DFT results

[r²SCAN+rVV10] W (110), bare, reaction SiH3(NSi2H6) → SiH3* + NSi2H6* at a full inhibitor layer of aniline (bound by aniline → C6H6N* + ½ H2; 2.7 per nm²), 1.48 nm² surface unit cell (remark: not checked against measurements; an unconfirmed saddle; other bonds change too; the true top may be higher): apparent barrier (transition state vs. separated reactants) = -1.29 eV, ΔE_TS = E_TS(with inhibitor) − E_TS(without inhibitor), best site on each surface = 5.05 eV
[transition-state theory on optB88-vdW//r²SCAN+rVV10] bare Ru(10-10), reaction [C6H6N]* + MoCl5 → Cl* + [C6H6N]MoCl4* at a full inhibitor layer of aniline (bound by aniline → C6H6N* + ½ H2; 3.3 per nm²), 0.92 nm² cell, gas at 10 Pa (remark: not checked against measurements; each molecule is taken to wait as the bound ion; its electronic state is in doubt; r2SCAN+rVV10's magnetism here may be an artefact; the adsorbed precursor is ionized, so this holds only at about one per cell; the product can fall back, so it assumes a further step that takes 1 s; with estimated vibrations): log₁₀ of the net reaction rate per surface site (s⁻¹) at 250 °C, side reactions ignored = -4.2, log₁₀ of the net reaction rate per surface site (s⁻¹) at 400 °C, side reactions ignored = -4.0, log₁₀ of the net reaction rate per surface site (s⁻¹) at 550 °C, side reactions ignored = -5.7
[optB88-vdW//r²SCAN+rVV10] amorphous WO3 with 4.1 OH per nm² (a model of tungsten's native oxide), carrying the product of O-H* + Ru(acac)2(CO)2 → O-Ru(acac)(CO)2* + Hacac, reaction Ru(acac)(CO)2* + H2 → RuH(CO)2* + Hacac, 1.46 nm² surface unit cell (remark: not checked against measurements; a lower path may exist; one patch of a glass that a learned potential made; the precursor's own reaction is doubtful): transition-state energy relative to the adsorbed state = 1.59 eV, apparent barrier (transition state vs. separated reactants) = 1.48 eV
[r²SCAN+rVV10] Cu (111), bare, dicarbonyl(cyclopentadienyl)(ethyl)ruthenium adsorbed on a full inhibitor layer of butanethiol (bound by BuSH → C4H9S* + ½ H2; 6.1 per nm²), less one molecule per cell,, 1.48 nm² surface unit cell (remark: not checked against measurements): E_ads of the molecule (negative = bound) = -0.53 eV
[transition-state theory on HSE06-D3(BJ)//r²SCAN+rVV10] Mo native oxide, modeled as a-MoO3 with 4.1 OH/nm², reaction [C4H9S]* + Ru(tmm)(CO)3 → [C4H9S]Ru(tmm)(CO)2* + CO (Ru(tmm)(CO)3 = tricarbonyl(trimethylenemethane)ruthenium) at a full inhibitor layer of butanethiol (bound by BuSH + OH* → C4H9S* + H2O; 4.1 per nm²), less one molecule per cell,, 1.46 nm² supercell, gas pressure 10 Pa (remark: not checked against measurements; from a constrained structure, not a true saddle; one patch of a glass that a learned potential made; with estimated vibrations): log₁₀ of the net reaction rate per surface site (s⁻¹) at 150 °C, side reactions ignored = -15.7, log₁₀ of the net reaction rate per surface site (s⁻¹) at 250 °C, side reactions ignored = -12.8, log₁₀ of the net reaction rate per surface site (s⁻¹) at 350 °C, side reactions ignored = -10.8
[transition-state theory on optB88-vdW//r²SCAN+rVV10] SiO2(101) (α-cristobalite, OCH3 coverage 4.9 nm⁻²), tricarbonyl(trimethylenemethane)ruthenium adsorbed, 1.63 nm² supercell, gas pressure 10 Pa (remark: not checked against measurements): log₁₀ of the equilibrium fractional surface coverage of the undissociated molecule at 250 °C, reactions excluded = -7.4
[transition-state theory on rev-vdW-DF2//r²SCAN+rVV10] clean CoSi2(111) surface with Si-Co-Si trilayer termination, reaction [C6H6N]* + MoCl5 → Cl* + [C6H6N]MoCl4 at a full inhibitor layer of aniline (bound by aniline → C6H6N* + H*; 3.6 per nm²), less one molecule per cell,, 1.10 nm² supercell, gas pressure 10 Pa (remark: not checked against measurements; from a constrained structure, not a true saddle; with estimated vibrations): log₁₀ of the net reaction rate per surface site (s⁻¹) at 250 °C, side reactions ignored = 4.1, log₁₀ of the net reaction rate per surface site (s⁻¹) at 400 °C, side reactions ignored = 4.1, log₁₀ of the net reaction rate per surface site (s⁻¹) at 550 °C, side reactions ignored = 4.0
[optB88-vdW//r²SCAN+rVV10] amorphous Al2O3 at 7.2 OH·nm⁻² bearing the O-Ru(EtCp)* species left when Ru(EtCp)(NC4H4) reacts with O-H* and loses its pyrrolyl ligand as pyrrole, H2 adsorbed, 1.11 nm² surface unit cell (remark: not checked against measurements; one patch of a glass that a learned potential made; the precursor's own reaction is doubtful; the reference surface relaxed to a lower form; the slab has a lower form): E_ads of the molecule (negative = bound) = -0.17 eV
[transition-state theory on rev-vdW-DF2//r²SCAN+rVV10] uncovered cubic TaN(100) in a distorted form, HfCl4 adsorbed on a full inhibitor layer of butylphosphonic acid (bound by BuPO3H2 → PC4H10O3* + ½ H2; 5.2 per nm²), less one molecule per cell,, 1.54 nm² supercell, gas pressure 10 Pa (remark: not checked against measurements; its electronic state is in doubt; the adsorbed precursor has a lower state, perhaps behind a barrier; the ideal slab's distortion is peculiar to this cell; the reference layer relaxed to a lower form; with estimated vibrations): log₁₀ of the equilibrium fractional surface coverage of the undissociated molecule at 250 °C, reactions excluded = -8.9
[transition-state theory on rev-vdW-DF2//r²SCAN+rVV10] clean TiN(100) surface, Mo(CO)6 adsorbed on a full inhibitor layer of iodoethane (bound by EtI → C2H5* + I*; 1.7 per nm²), 1.78 nm² surface unit cell (remark: not checked against measurements; its electronic state is in doubt; with estimated vibrations): Arrhenius activation energy for molecular desorption (250 °C) = 1.05 eV, log10 of the first-order rate constant for molecular desorption in s⁻¹ at 150 °C = 6.3, log10 of the first-order rate constant for molecular desorption in s⁻¹ at 250 °C = 8.7, log10 of the first-order rate constant for molecular desorption in s⁻¹ at 350 °C = 10.4
[rev-vdW-DF2//r²SCAN+rVV10] Mo (110), bare, reaction MoO2Cl2 → MoO2Cl* + Cl* at a full inhibitor layer of phenylphosphonic acid (bound by PhPO3H2 → PC6H6O3* + ½ H2; 2.0 per nm²), 1.54 nm² surface unit cell (remark: not checked against measurements; an unconfirmed saddle; other bonds change too): apparent barrier (transition state vs. separated reactants) = -1.23 eV, transition-state energy relative to the adsorbed state = 0.83 eV
[r²SCAN+rVV10] OH-terminated amorphous HfO2 (6.7 OH nm⁻²), (cyclopentadienyl)tris(dimethylamido)zirconium adsorbed on a full inhibitor layer of (dimethylamino)trimethylsilane (bound by SiMe3(NMe2) + H* → SiC3H9* + C2H7N; 2.5 per nm²), 1.19 nm² surface unit cell (remark: one patch of a glass that a learned potential made): shortest H···H distance between the molecule and an inhibitor = 2.07 Å, height of the precursor Zr atom above the topmost heavy atom of the undisturbed layer = 1.0 Å, adsorbate net charge from Bader analysis = 0.01 e
[r²SCAN+rVV10] hydroxylated hexagonal La2O3(0001), with 10.0 OH per nm², MoCl5 adsorbed on a full inhibitor layer of aniline (bound by aniline + OH* → C6H6N* + H2O; 3.3 per nm²), 1.20 nm² cell (remark: the adsorbed precursor is ionized, so this holds only at about one per cell; the slab has a lower form; the surface has many forms, and lower ones may exist): minimum Cl(molecule)–H(inhibitor) distance = 2.63 Å, height of the precursor Mo atom above the topmost heavy atom of the undisturbed layer = 1.2 Å, adsorbate net charge from Bader analysis = -0.61 e
[transition-state theory on r²SCAN+rVV10] native oxide of Co metal (wurtzite CoO(0001) model, 5.7 bridging OH groups per nm²), reaction O-[C6H11]* + Hf(NMe2)4 → O-Hf(NMe2)3* + [C6H11]NMe2* (Hf(NMe2)4 = tetrakis(dimethylamido)hafnium) at a full inhibitor layer of 3-hexyne (bound by hexyne + H* → C6H11*; 2.8 per nm²), 1.40 nm² supercell, gas pressure 10 Pa (remark: not checked against measurements; from a constrained structure, not a true saddle; other bonds change too; with estimated vibrations): E_a(from adsorbed state, 250 °C) in the Arrhenius rate law = 3.74 eV, base-10 logarithm of the Arrhenius A factor for reaction from the adsorbed precursor state in s⁻¹ at 250 °C = 9.9, log k (base 10, k in s⁻¹) for the surface reaction from the adsorbed state at 250 °C = -26.2, log10 of the reactive sticking probability at 250 °C = -40.4
[r²SCAN+rVV10] 2×1-reconstructed Si(100) with both atoms of each dimer terminated by one H apiece, reaction Hf(OiPr)4 → HfC12H28O4(H)* (in which the surface's Si-H bond parts, with what it took from the surface in brackets; Hf(OiPr)4 = tetraisopropoxohafnium), 2.36 nm² surface unit cell (remark: other bonds change too): d_O-Si (new bond, product state) = 1.70 Å